Relaxed structures from a DFT study of these cases, among others:
- the reaction HF(g) → HF(surface, split or whole) on a rearranged form of fluorinated monoclinic ZrO2(-111), with F, after adsorbing 0.8 HF per nm²
- the removal of one surface atom as ZrF4(g) on a rearranged form of fluorinated monoclinic ZrO2(-111), with F, after adsorbing 0.8 HF per nm²
- the reaction HF(g) → HF(surface, split or whole) on a rearranged form of fluorinated monoclinic ZrO2(-111), with F, after adsorbing 1.5 HF per nm²
- the removal of one surface atom as ZrF4(g) on a rearranged form of fluorinated monoclinic ZrO2(-111), with F, after adsorbing 1.5 HF per nm²
- the removal of one surface atom as H2O(g) on a rearranged form of fluorinated monoclinic ZrO2(-111), with F, after adsorbing 1.5 HF per nm²
- the reaction HF(g) → HF(surface, split or whole) on a rearranged form of fluorinated monoclinic ZrO2(-111), with F, after adsorbing 3.0 HF per nm²
- the removal of one surface atom as ZrF4(g) on a rearranged form of fluorinated monoclinic ZrO2(-111), with F, after adsorbing 3.0 HF per nm²
- the removal of one surface atom as H2O(g) on a rearranged form of fluorinated monoclinic ZrO2(-111), with F, after adsorbing 3.0 HF per nm²

They can include metastable forms and reference structures, such as a clean host or a free molecule. Learned potentials proposed many of the starting structures, and made any amorphous part.

The starting surface (F48O48Zr36), relaxed in r2SCAN+rVV10 with the first 48 atoms held:
132
Lattice="11.9703 0 0 -4.9808 11.1149 0 0 0 30" pbc="T T F"
F 9.416 1.998 2.005
F 3.769 5.708 2.004
F -1.879 9.416 2
F 6.556 1.361 2.582
F 0.907 5.067 2.582
F 7.224 8.771 2.582
F 2.499 2.951 2.812
F 8.819 6.657 2.812
F 3.168 10.36 2.813
F -0.054 2.424 2.918
F 6.268 6.127 2.92
F 0.618 9.832 2.919
F 1.662 0.015 3.116
F 7.983 3.722 3.116
F 2.332 7.427 3.116
F 10.669 0.321 3.457
F 5.018 4.027 3.457
F -0.633 7.733 3.457
Zr 9.733 2.516 3.792
Zr 4.082 6.221 3.793
Zr -1.568 9.925 3.79
O 4.276 0.652 3.855
O -1.375 4.358 3.854
O 4.945 8.062 3.856
Zr 6.382 0.217 4.083
Zr 0.73 3.923 4.081
Zr 7.05 7.628 4.082
Zr 3.832 2.529 4.253
Zr -1.818 6.235 4.253
Zr 4.502 9.94 4.253
F 8.421 0.907 4.529
F 2.77 4.612 4.528
F -2.88 8.319 4.529
Zr 0.496 0.382 4.725
Zr 6.815 4.087 4.724
Zr 1.165 7.793 4.724
F 1.828 2.098 4.913
F 8.149 5.802 4.914
F 2.499 9.507 4.915
O 5.924 2.207 4.965
O 0.273 5.912 4.964
O 6.593 9.617 4.966
O -0.662 2.122 5.224
O 5.658 5.827 5.225
O 0.008 9.533 5.225
O 8.57 3.279 5.473
O 2.92 6.984 5.473
O -2.73 10.69 5.473
O 3.845 2.946 6.229
O -1.802 6.7 6.202
O 4.518 10.395 6.187
O 6.672 0.224 6.488
O 7.297 7.598 6.505
O 1.014 3.931 6.552
O 0.234 0.35 6.803
O 6.518 3.975 6.83
O 0.907 7.729 6.826
Zr 5.584 1.985 7.063
Zr 6.242 9.398 7.103
O -1.412 4.152 7.249
Zr -0.151 5.77 7.176
O 4.883 7.862 7.24
O 4.271 0.463 7.299
Zr -0.294 2.353 7.302
Zr 6.035 6.069 7.344
Zr 0.386 9.756 7.303
Zr 8.607 3.58 7.534
Zr 2.951 7.258 7.545
Zr -2.714 10.951 7.513
O 4.079 5.403 7.623
O 9.753 1.733 7.653
O -1.507 9.189 7.669
Zr 8.458 0.124 7.768
Zr 2.726 3.9 7.779
Zr -2.885 7.602 7.851
O 8.072 5.585 8.03
O 2.416 9.317 8.146
O -3.941 9.43 8.112
O 1.755 1.927 8.168
O 7.301 1.942 8.312
O 1.652 5.692 8.358
O 5.194 10.295 8.646
F 4.494 2.793 8.726
O -1.119 6.645 8.711
F -0.237 2.979 9.384
O 6.114 6.659 9.372
F 0.523 10.358 9.415
F 2.86 0.168 9.627
O 8.93 3.686 9.62
O 3.348 7.379 9.631
O -3.227 7.379 9.842
O 8.117 0.046 9.919
F 0.164 0.502 9.907
O 2.523 3.801 9.918
F 0.823 7.663 10.07
O 6.426 3.898 10.198
Zr 7.854 5.485 10.188
Zr 1.667 1.918 10.316
Zr 2.387 9.173 10.333
Zr 7.652 2.124 10.463
F -0.001 5.162 10.636
Zr 5.262 10.862 10.587
Zr 2.085 5.822 10.705
F 6.701 9.086 10.715
Zr -1.338 7.104 10.779
F -1.22 9.207 10.846
O 5.809 1.498 11.04
O 9.729 1.648 11.009
Zr 5.099 7.277 10.981
Zr 4.641 3.467 11.085
O 4.144 5.5 11.135
O 4.218 9.22 11.18
O -2.395 5.463 11.326
Zr 4.39 0.036 11.35
O 3.323 1.834 11.4
Zr -1.54 3.578 11.361
F 0.38 2.55 11.719
F 6.738 6.146 11.79
F 1.222 9.996 11.784
F 2.493 7.519 11.895
F -3.176 10.796 11.884
F 8.241 3.321 12.039
F 1.904 4.849 12.339
F -0.24 7.086 12.368
F -2.908 7.987 12.377
F 6.222 10.859 12.459
Zr 7.651 9.332 12.705
F 5.107 3.558 12.905
F 5.96 8.145 12.86
F -1.376 3.657 13.225
F -0.765 10.946 13.203
F -4.145 9.642 14.54

The starting surface (F48O48Zr36), relaxed in r2SCAN+rVV10 with the first 48 atoms held:
132
Lattice="11.9703 0 0 -4.9808 11.1149 0 0 0 30" pbc="T T F"
F 9.416 1.998 2.005
F 3.769 5.708 2.004
F -1.879 9.416 2
F 6.556 1.361 2.582
F 0.907 5.067 2.582
F 7.224 8.771 2.582
F 2.499 2.951 2.812
F 8.819 6.657 2.812
F 3.168 10.36 2.813
F -0.054 2.424 2.918
F 6.268 6.127 2.92
F 0.618 9.832 2.919
F 1.662 0.015 3.116
F 7.983 3.722 3.116
F 2.332 7.427 3.116
F 10.669 0.321 3.457
F 5.018 4.027 3.457
F -0.633 7.733 3.457
Zr 9.733 2.516 3.792
Zr 4.082 6.221 3.793
Zr -1.568 9.925 3.79
O 4.276 0.652 3.855
O -1.375 4.358 3.854
O 4.945 8.062 3.856
Zr 6.382 0.217 4.083
Zr 0.73 3.923 4.081
Zr 7.05 7.628 4.082
Zr 3.832 2.529 4.253
Zr -1.818 6.235 4.253
Zr 4.502 9.94 4.253
F 8.421 0.907 4.529
F 2.77 4.612 4.528
F -2.88 8.319 4.529
Zr 0.496 0.382 4.725
Zr 6.815 4.087 4.724
Zr 1.165 7.793 4.724
F 1.828 2.098 4.913
F 8.149 5.802 4.914
F 2.499 9.507 4.915
O 5.924 2.207 4.965
O 0.273 5.912 4.964
O 6.593 9.617 4.966
O -0.662 2.122 5.224
O 5.658 5.827 5.225
O 0.008 9.533 5.225
O 8.57 3.279 5.473
O 2.92 6.984 5.473
O -2.73 10.69 5.473
O 3.851 2.966 6.199
O -1.798 6.672 6.199
O 4.522 10.377 6.199
O 6.657 0.24 6.514
O 1.006 3.946 6.513
O 7.326 7.65 6.515
O 0.224 0.289 6.841
O 6.544 3.993 6.84
O 0.894 7.699 6.84
Zr 5.558 2.02 7.126
Zr -0.093 5.725 7.125
Zr 6.227 9.43 7.126
O 4.253 0.461 7.31
Zr -0.284 2.361 7.338
O -1.398 4.166 7.309
Zr 6.036 6.066 7.338
O 4.922 7.871 7.31
Zr 0.386 9.771 7.338
Zr 8.607 3.541 7.544
Zr 2.957 7.246 7.544
Zr -2.693 10.951 7.544
O 9.721 1.737 7.567
O 4.071 5.441 7.566
O -1.58 9.147 7.567
Zr 8.419 0.178 7.751
Zr 2.769 3.883 7.75
Zr -2.881 7.588 7.751
O 1.778 1.909 8.035
O 8.099 5.613 8.035
O 2.45 9.318 8.035
O 7.319 1.958 8.366
O 1.669 5.663 8.366
O -3.981 9.369 8.367
O 4.477 2.933 8.683
O -1.173 6.638 8.683
O 5.146 10.344 8.684
O -0.254 2.617 9.407
O 6.065 6.319 9.406
O 0.415 10.024 9.406
O 2.669 0.085 9.657
O 8.988 3.788 9.657
O 3.337 7.492 9.657
O 2.401 3.693 9.907
O -3.251 7.398 9.905
O 3.07 11.103 9.907
F 0.181 0.098 9.972
F 6.502 3.802 9.972
F 0.851 7.507 9.971
Zr 1.512 1.817 10.148
Zr 7.831 5.521 10.147
Zr 2.181 9.226 10.147
F 5.554 1.275 10.355
F -0.095 4.982 10.356
F 6.223 8.684 10.353
Zr 4.495 3.364 10.627
Zr -1.156 7.07 10.627
Zr 5.164 10.775 10.626
Zr 7.595 1.972 10.805
Zr 1.946 5.678 10.803
Zr -3.708 9.381 10.803
O 9.702 1.54 11.021
O 4.051 5.244 11.018
O -1.6 8.95 11.016
Zr -1.412 3.383 11.1
Zr 4.907 7.088 11.102
Zr -0.744 10.793 11.101
F 3.303 1.874 11.43
F -2.348 5.58 11.428
F 3.972 9.284 11.428
F 0.347 2.179 11.76
F 6.666 5.885 11.759
F 1.016 9.59 11.759
F 8.395 3.462 11.973
F 2.744 7.167 11.972
F -2.909 10.872 11.97
F 5.838 2.936 12.066
F 0.186 6.647 12.066
F 6.507 10.342 12.064
F 7.428 0.818 12.298
F 1.779 4.528 12.299
F 8.098 8.227 12.297
F 4.557 0.188 12.889
F -1.081 3.906 12.883
F 5.23 7.601 12.887

The surface at one coverage (F49HO48Zr36), relaxed in r2SCAN+rVV10 with the first 48 atoms held:
134
Lattice="11.9703 0 0 -4.9808 11.1149 0 0 0 30" pbc="T T F"
F 9.416 1.998 2.005
F 3.769 5.708 2.004
F -1.879 9.416 2
F 6.556 1.361 2.582
F 0.907 5.067 2.582
F 7.224 8.771 2.582
F 2.499 2.951 2.812
F 8.819 6.657 2.812
F 3.168 10.36 2.813
F -0.054 2.424 2.918
F 6.268 6.127 2.92
F 0.618 9.832 2.919
F 1.662 0.015 3.116
F 7.983 3.722 3.116
F 2.332 7.427 3.116
F 10.669 0.321 3.457
F 5.018 4.027 3.457
F -0.633 7.733 3.457
Zr 9.733 2.516 3.792
Zr 4.082 6.221 3.793
Zr -1.568 9.925 3.79
O 4.276 0.652 3.855
O -1.375 4.358 3.854
O 4.945 8.062 3.856
Zr 6.382 0.217 4.083
Zr 0.73 3.923 4.081
Zr 7.05 7.628 4.082
Zr 3.832 2.529 4.253
Zr -1.818 6.235 4.253
Zr 4.502 9.94 4.253
F 8.421 0.907 4.529
F 2.77 4.612 4.528
F -2.88 8.319 4.529
Zr 0.496 0.382 4.725
Zr 6.815 4.087 4.724
Zr 1.165 7.793 4.724
F 1.828 2.098 4.913
F 8.149 5.802 4.914
F 2.499 9.507 4.915
O 5.924 2.207 4.965
O 0.273 5.912 4.964
O 6.593 9.617 4.966
O -0.662 2.122 5.224
O 5.658 5.827 5.225
O 0.008 9.533 5.225
O 8.57 3.279 5.473
O 2.92 6.984 5.473
O -2.73 10.69 5.473
O 3.851 2.949 6.23
O -1.782 6.728 6.19
O 4.52 10.413 6.178
O 6.665 0.224 6.491
O 7.292 7.583 6.465
O 1.009 3.939 6.556
O 0.242 0.36 6.799
O 6.53 3.992 6.835
O 0.902 7.726 6.842
Zr 5.587 1.984 7.068
Zr 6.222 9.408 7.095
O -1.438 4.179 7.172
Zr -0.155 5.763 7.21
O 4.891 7.852 7.235
Zr -0.295 2.344 7.334
Zr 6.029 6.077 7.349
Zr 0.403 9.767 7.325
O 4.273 0.469 7.356
Zr 8.609 3.608 7.525
Zr 2.951 7.251 7.541
Zr -2.715 10.97 7.527
O 4.088 5.402 7.639
O 9.746 1.763 7.665
Zr -2.867 7.622 7.719
O -1.504 9.195 7.654
Zr 8.475 0.132 7.766
Zr 2.716 3.892 7.779
O 1.799 1.957 8.147
O 8.061 5.635 8.073
O 2.469 9.31 8.121
O -3.946 9.4 8.052
O 7.305 1.946 8.313
O 1.64 5.687 8.371
O 5.184 10.29 8.625
F 4.498 2.796 8.717
O -1.205 6.663 8.734
F -0.164 3.283 9.263
O 6.138 6.73 9.443
F 0.631 10.34 9.392
F -0.102 0.867 9.501
F 2.485 0.034 9.643
O 8.94 3.722 9.602
O 3.335 7.346 9.612
O -3.288 7.568 9.823
O 8.176 0.074 9.934
O 2.551 3.793 9.947
O 6.411 3.894 10.121
F 0.844 7.673 10.149
H 8.098 8.316 10.054
Zr 7.777 5.439 10.222
Zr 1.623 1.903 10.301
Zr 2.46 9.176 10.296
Zr 7.671 2.131 10.452
F 7.019 9.524 10.627
Zr 5.319 10.949 10.582
F -0.032 5.336 10.721
Zr 2.114 5.806 10.689
Zr -1.321 7.23 10.836
F -1.123 9.322 10.84
O 9.742 1.731 11.047
Zr 4.623 3.401 11.03
O 4.339 9.206 11.04
O 5.867 1.519 11.083
O 4.143 5.444 11.113
Zr 5.07 7.225 11.061
O 3.356 1.717 11.31
Zr -1.554 3.697 11.324
O -2.437 5.597 11.258
F 0.374 2.861 11.605
F 0.984 0.48 11.735
Zr 4.52 0.047 11.758
F 6.658 5.991 11.841
F 1.322 9.938 11.811
F 2.677 7.52 11.895
F 8.196 3.484 11.958
F -3.02 8.123 12.231
F 1.874 4.983 12.389
F -0.334 7.268 12.469
F 6.247 8.219 12.592
F 5.908 10.741 12.576
Zr -4.176 9.716 12.698
F -2.191 10.454 12.807
F 4.985 3.514 12.874
F -1.451 3.81 13.189
F 5.042 0.386 13.515
F -4.323 9.773 14.559

The surface at one coverage (F50H2O48Zr36), relaxed in r2SCAN+rVV10 with the first 48 atoms held:
136
Lattice="11.9703 0 0 -4.9808 11.1149 0 0 0 30" pbc="T T F"
F 9.416 1.998 2.005
F 3.769 5.708 2.004
F -1.879 9.416 2
F 6.556 1.361 2.582
F 0.907 5.067 2.582
F 7.224 8.771 2.582
F 2.499 2.951 2.812
F 8.819 6.657 2.812
F 3.168 10.36 2.813
F -0.054 2.424 2.918
F 6.268 6.127 2.92
F 0.618 9.832 2.919
F 1.662 0.015 3.116
F 7.983 3.722 3.116
F 2.332 7.427 3.116
F 10.669 0.321 3.457
F 5.018 4.027 3.457
F -0.633 7.733 3.457
Zr 9.733 2.516 3.792
Zr 4.082 6.221 3.793
Zr -1.568 9.925 3.79
O 4.276 0.652 3.855
O -1.375 4.358 3.854
O 4.945 8.062 3.856
Zr 6.382 0.217 4.083
Zr 0.73 3.923 4.081
Zr 7.05 7.628 4.082
Zr 3.832 2.529 4.253
Zr -1.818 6.235 4.253
Zr 4.502 9.94 4.253
F 8.421 0.907 4.529
F 2.77 4.612 4.528
F -2.88 8.319 4.529
Zr 0.496 0.382 4.725
Zr 6.815 4.087 4.724
Zr 1.165 7.793 4.724
F 1.828 2.098 4.913
F 8.149 5.802 4.914
F 2.499 9.507 4.915
O 5.924 2.207 4.965
O 0.273 5.912 4.964
O 6.593 9.617 4.966
O -0.662 2.122 5.224
O 5.658 5.827 5.225
O 0.008 9.533 5.225
O 8.57 3.279 5.473
O 2.92 6.984 5.473
O -2.73 10.69 5.473
O 3.851 2.955 6.221
O -1.788 6.722 6.189
O 4.518 10.406 6.184
O 6.665 0.218 6.489
O 1.002 3.937 6.542
O 7.297 7.589 6.481
O 0.244 0.356 6.796
O 6.525 3.988 6.837
O 0.902 7.732 6.835
Zr 5.597 1.985 7.073
Zr 6.222 9.412 7.104
O -1.434 4.17 7.202
Zr -0.158 5.76 7.197
O 4.893 7.854 7.239
O 4.27 0.476 7.337
Zr -0.297 2.342 7.328
Zr 0.398 9.765 7.308
Zr 6.032 6.073 7.353
Zr 8.602 3.587 7.543
Zr 2.951 7.26 7.542
Zr -2.713 10.972 7.516
O 4.085 5.411 7.636
O -1.513 9.197 7.629
O 9.757 1.748 7.659
Zr -2.869 7.621 7.727
Zr 8.469 0.135 7.78
Zr 2.712 3.902 7.756
O 1.793 1.957 8.148
O 8.063 5.617 8.076
O 2.444 9.316 8.143
O -3.94 9.416 8.077
O 7.313 1.932 8.31
O 1.637 5.696 8.35
O 5.179 10.283 8.638
F 4.471 2.845 8.684
O -1.203 6.66 8.72
F -0.162 3.238 9.295
O 6.135 6.71 9.443
F 0.547 10.335 9.389
F -0.062 0.814 9.511
O 8.927 3.678 9.61
O 3.35 7.346 9.617
F 2.676 0.11 9.664
O -3.301 7.531 9.823
O 8.167 0.06 9.944
O 2.532 3.823 9.925
O 6.412 3.881 10.123
F 0.853 7.658 10.107
H 8.093 8.282 10.058
Zr 7.782 5.407 10.229
Zr 1.592 1.946 10.304
Zr 2.468 9.168 10.312
Zr 7.633 2.106 10.539
F 7.023 9.496 10.625
Zr 5.316 10.941 10.598
O 5.692 1.488 10.708
F -0.021 5.314 10.701
Zr 2.109 5.822 10.687
F -1.229 9.246 10.667
Zr -1.309 7.188 10.814
O 9.767 1.723 11.04
Zr 4.592 3.412 10.97
O 4.14 5.456 11.142
Zr 5.091 7.223 11.064
O 4.342 9.197 11.075
O -2.423 5.578 11.246
Zr -1.561 3.677 11.334
Zr 4.417 0.037 11.388
O 3.29 1.795 11.362
F 0.372 2.851 11.648
F 1.034 0.452 11.705
F 1.186 9.868 11.727
F 6.67 5.997 11.844
F 8.209 3.566 11.938
F 2.641 7.534 11.894
F -2.991 8.099 12.239
F 1.873 4.984 12.381
F -0.292 7.279 12.427
F 7.479 1.119 12.577
F 6.285 8.226 12.608
F 5.961 10.744 12.575
Zr -4.127 9.705 12.676
F -2.086 10.44 12.693
F 5.194 3.416 12.762
H 6.555 0.907 12.911
F 5.223 0.546 13.133
F -1.459 3.804 13.201
F -4.208 9.823 14.538

The surface at one coverage (F52H4O48Zr36), relaxed in r2SCAN+rVV10 with the first 48 atoms held:
140
Lattice="11.9703 0 0 -4.9808 11.1149 0 0 0 30" pbc="T T F"
F 9.416 1.998 2.005
F 3.769 5.708 2.004
F -1.879 9.416 2
F 6.556 1.361 2.582
F 0.907 5.067 2.582
F 7.224 8.771 2.582
F 2.499 2.951 2.812
F 8.819 6.657 2.812
F 3.168 10.36 2.813
F -0.054 2.424 2.918
F 6.268 6.127 2.92
F 0.618 9.832 2.919
F 1.662 0.015 3.116
F 7.983 3.722 3.116
F 2.332 7.427 3.116
F 10.669 0.321 3.457
F 5.018 4.027 3.457
F -0.633 7.733 3.457
Zr 9.733 2.516 3.792
Zr 4.082 6.221 3.793
Zr -1.568 9.925 3.79
O 4.276 0.652 3.855
O -1.375 4.358 3.854
O 4.945 8.062 3.856
Zr 6.382 0.217 4.083
Zr 0.73 3.923 4.081
Zr 7.05 7.628 4.082
Zr 3.832 2.529 4.253
Zr -1.818 6.235 4.253
Zr 4.502 9.94 4.253
F 8.421 0.907 4.529
F 2.77 4.612 4.528
F -2.88 8.319 4.529
Zr 0.496 0.382 4.725
Zr 6.815 4.087 4.724
Zr 1.165 7.793 4.724
F 1.828 2.098 4.913
F 8.149 5.802 4.914
F 2.499 9.507 4.915
O 5.924 2.207 4.965
O 0.273 5.912 4.964
O 6.593 9.617 4.966
O -0.662 2.122 5.224
O 5.658 5.827 5.225
O 0.008 9.533 5.225
O 8.57 3.279 5.473
O 2.92 6.984 5.473
O -2.73 10.69 5.473
O 3.845 2.948 6.224
O -1.787 6.717 6.189
O 4.519 10.398 6.196
O 6.675 0.219 6.488
O 7.299 7.6 6.49
O 1.008 3.945 6.553
O 0.236 0.351 6.797
O 6.525 3.981 6.838
O 0.899 7.725 6.832
Zr 5.604 1.985 7.075
Zr 6.219 9.415 7.119
O -1.417 4.162 7.24
Zr -0.162 5.77 7.207
O 4.888 7.86 7.247
O 4.275 0.473 7.297
Zr -0.293 2.35 7.317
Zr 6.037 6.061 7.346
Zr 0.4 9.771 7.292
Zr 2.95 7.261 7.533
Zr -2.713 10.973 7.503
Zr 8.605 3.562 7.554
O 4.058 5.416 7.611
O -1.514 9.198 7.617
O 9.771 1.731 7.658
Zr -2.874 7.628 7.723
Zr 8.465 0.134 7.806
Zr 2.717 3.894 7.768
O 8.099 5.59 8.056
O 2.418 9.316 8.142
O -3.939 9.432 8.107
O 1.75 1.937 8.156
O 7.314 1.932 8.313
O 1.629 5.697 8.386
F 4.501 2.878 8.686
O -1.217 6.66 8.725
O 5.178 10.266 8.686
F -0.194 3.131 9.377
O 6.108 6.57 9.353
F 0.551 10.35 9.39
F 2.903 0.225 9.589
O 8.927 3.642 9.629
O 3.32 7.396 9.627
F 0.041 0.616 9.684
O -3.322 7.515 9.798
O 8.143 0.044 9.939
O 2.516 3.772 9.914
F 0.758 7.662 10.137
H 8.035 8.199 10.14
Zr 7.782 5.407 10.196
Zr 1.62 1.891 10.332
O 6.447 3.877 10.268
Zr 2.377 9.182 10.331
Zr 7.662 2.077 10.608
F -1.256 9.287 10.613
O 5.675 1.502 10.682
Zr 2.108 5.799 10.676
F 6.573 8.91 10.688
Zr 5.305 10.835 10.665
F -0.019 5.327 10.789
Zr -1.377 7.219 10.818
O 9.825 1.649 11.045
Zr 4.584 3.434 11.02
Zr 5.052 7.294 10.957
O 4.15 5.475 11.061
O -2.423 5.572 11.225
O 4.173 9.224 11.22
Zr 4.421 0.072 11.312
Zr -1.54 3.633 11.329
O 3.295 1.819 11.447
F 1.427 0.095 11.6
F 0.359 2.621 11.71
F 6.792 6.333 11.77
F 1.1 9.882 11.764
F 2.433 7.487 11.884
F 8.337 3.513 12.007
F -2.998 8.261 12.066
F 1.948 4.83 12.323
F 7.523 1.113 12.466
F 6.3 10.6 12.538
F -0.607 7.416 12.621
F 5.165 3.496 12.814
H 6.393 0.921 12.924
F -1.662 10.427 12.9
F 5.368 0.707 13.14
F 5.055 7.54 13.105
F -1.321 3.891 13.175
Zr -3.718 9.854 13.162
H 5.92 7.926 13.537
H -1.612 8.059 13.863
F 6.994 8.467 13.924
F -2.253 8.486 14.429
F -3.666 10.894 14.716

The surface at one coverage (F52H4O48Zr36), relaxed in r2SCAN+rVV10 with the first 48 atoms held:
140
Lattice="11.9703 0 0 -4.9808 11.1149 0 0 0 30" pbc="T T F"
F 9.416 1.998 2.005
F 3.769 5.708 2.004
F -1.879 9.416 2
F 6.556 1.361 2.582
F 0.907 5.067 2.582
F 7.224 8.771 2.582
F 2.499 2.951 2.812
F 8.819 6.657 2.812
F 3.168 10.36 2.813
F -0.054 2.424 2.918
F 6.268 6.127 2.92
F 0.618 9.832 2.919
F 1.662 0.015 3.116
F 7.983 3.722 3.116
F 2.332 7.427 3.116
F 10.669 0.321 3.457
F 5.018 4.027 3.457
F -0.633 7.733 3.457
Zr 9.733 2.516 3.792
Zr 4.082 6.221 3.793
Zr -1.568 9.925 3.79
O 4.276 0.652 3.855
O -1.375 4.358 3.854
O 4.945 8.062 3.856
Zr 6.382 0.217 4.083
Zr 0.73 3.923 4.081
Zr 7.05 7.628 4.082
Zr 3.832 2.529 4.253
Zr -1.818 6.235 4.253
Zr 4.502 9.94 4.253
F 8.421 0.907 4.529
F 2.77 4.612 4.528
F -2.88 8.319 4.529
Zr 0.496 0.382 4.725
Zr 6.815 4.087 4.724
Zr 1.165 7.793 4.724
F 1.828 2.098 4.913
F 8.149 5.802 4.914
F 2.499 9.507 4.915
O 5.924 2.207 4.965
O 0.273 5.912 4.964
O 6.593 9.617 4.966
O -0.662 2.122 5.224
O 5.658 5.827 5.225
O 0.008 9.533 5.225
O 8.57 3.279 5.473
O 2.92 6.984 5.473
O -2.73 10.69 5.473
O 3.847 2.947 6.208
O -1.807 6.646 6.214
O 4.524 10.346 6.225
O 6.668 0.223 6.543
O 1.012 3.929 6.535
O 7.355 7.64 6.583
O 0.231 0.301 6.829
O 6.544 3.997 6.825
O 0.889 7.711 6.814
Zr 5.559 1.988 7.088
Zr -0.086 5.706 7.085
Zr 6.249 9.414 7.116
O 4.239 0.442 7.24
O -1.406 4.146 7.262
O 4.93 7.857 7.271
Zr -0.293 2.35 7.359
Zr 6.026 6.045 7.374
Zr 0.382 9.759 7.394
Zr 8.619 3.539 7.505
Zr 2.953 7.299 7.501
Zr -2.685 10.978 7.528
O 9.728 1.724 7.602
O 4.076 5.447 7.607
O -1.579 9.133 7.626
Zr 8.422 0.141 7.829
Zr 2.782 3.881 7.802
Zr -2.867 7.574 7.832
O 1.762 1.896 8.091
O 8.109 5.556 8.093
O 2.441 9.312 8.093
O 7.315 1.99 8.325
O 1.68 5.71 8.302
O -3.981 9.454 8.392
O 4.454 2.824 8.659
O -1.197 6.469 8.692
O 5.186 10.285 8.686
O -0.236 2.795 9.433
O 6.058 6.402 9.441
H -0.791 6.937 9.438
O 0.412 10.276 9.415
H 4.82 3.131 9.5
O 3.352 7.44 9.612
H 5.444 10.382 9.61
O 2.658 0.039 9.67
O 9.001 3.618 9.685
F 0.84 7.679 9.672
O 7.943 0.071 9.877
O 2.324 3.827 9.866
O 8.585 7.46 9.858
F 6.522 3.86 10
Zr 1.594 1.932 10.201
Zr 7.918 5.504 10.17
Zr 2.15 9.235 10.258
Zr 7.684 2.029 10.487
Zr 2.118 5.87 10.472
F 0.336 0.16 10.556
F 5.658 1.471 10.649
Zr -3.525 9.419 10.597
F 6.431 8.86 10.679
F -1.456 8.994 10.763
Zr -1.272 3.601 11.029
Zr 4.953 7.231 10.97
Zr -0.697 11.009 11.041
F 0.293 5.106 11.142
F -2.172 5.491 11.107
O 9.692 1.769 11.197
F 3.958 9.129 11.331
F 3.284 1.794 11.375
O 3.846 5.687 11.393
F 0.436 2.56 11.838
F 6.816 6.208 11.821
F 1.938 7.521 11.755
F 0.959 9.908 11.813
H 9.847 1.123 11.897
F 7.918 3.844 11.957
F -2.529 10.623 12.099
F 7.458 1.159 12.347
F -3.785 8.449 12.443
F 5.417 7.724 13.045
F 4.838 0.571 13.063
F 10.163 3.678 13.051
F 8.936 6.05 13.466
F 6.311 3.051 13.819
Zr 7.231 7.164 13.881
Zr 8.215 4.084 14.137
Zr 6.46 1.012 14.262
F 2.345 10.449 14.436
O 6.854 5.441 14.615
F 8.268 2.017 14.714
F 7.465 8.323 15.352
F 9.236 4.308 15.706
F 5.56 1.171 15.915
